Computed values

amorphous InGaZnO4 (cooled at 3 K/ps), O atom (bonded to 1 In, 1 Ga and 2 Zn at 1.94 to 2.18 Å), defect-free, quenched sample 4
functional: r2SCAN
remark: such values missed their lab check; a learned potential made the glass
quadrupole coupling C_Q of ¹⁷O: 3.34 MHz
field-gradient asymmetry η: 0.30